First-principles data

Crystal; Space group; Theory; Result; measured
LaAsS; P2_1/m; r²SCAN+D4; "density 5.67 g/cm3; decomposition energy (negative if stable) -99 meV atom⁻¹"; -
Ag2HgSnSe4; I-42m; r²SCAN+rVV10; "density 6.38 g/cm3; decomposition energy (negative if stable) 16 meV atom⁻¹; cohesive energy (E_coh) 2.93 eV per atom"; Ag2HgSnSe4 (orthorhombic, Pmn21): density 6.523 g/cm³ (calculated from X-ray data)
LiAs; P2_1/c; DFT-r2SCAN; "density 3.76 g/cm3; decomposition energy (negative if stable) -7 meV atom⁻¹; cohesive energy (E_coh) 2.80 eV per atom"; density 3.77 g/cm³ (monoclinic, X-ray)
BaTeF6; Fdd2; DFT-r2SCAN; "density 4.88 g/cm3; decomposition energy (negative if stable) -1 meV atom⁻¹; cohesive energy (E_coh) 4.22 eV per atom"; -